Eu-doped tetragonal (P42/nmc) Hf$_{0.5}$Zr$_{0.5}$O$_{2}$ with Eu on 12.5% of cation sites and compensating vacancies on 3.12% of O sites, stress-free, Hf$_{14}$Zr$_{14}$Eu$_{4}$O$_{62}$ SQS supercell, one configuration; r²SCAN+rVV10 (remark: the tetragonal cell is distorted, and is tetragonal only on average; nearer to cubic than to tetragonal); mean Born effective charge of Eu: 4.08 e; mean Born effective charge of Hf: 5.24 e; mean Born effective charge of Zr: 5.35 e; mean Born effective charge of O: -2.66 e